Calculated properties

We ran HSE06 on r2SCAN+rVV10 geometries on In/Cl co-substituted anatase TiO2 with 2 In on the Ti sublattice and 2 Cl on the O sublattice per 8 f.u. (lowest arrangement found, stress-free, space group Cm) (remark: not checked against measurements; the anatase cell is probably only metastable) and found that its computed band gap is 4.5 eV.
We ran HISS on Al on Ga's site with added H near the interface of amorphous SiO2 on amorphous InGaZnO4 (6.4 Å into the amorphous InGaZnO4 from interface 1) (remark: one site in one model; shallow levels aren't counted) and found that its stable charge across the gap of amorphous InGaZnO4 is 1 e.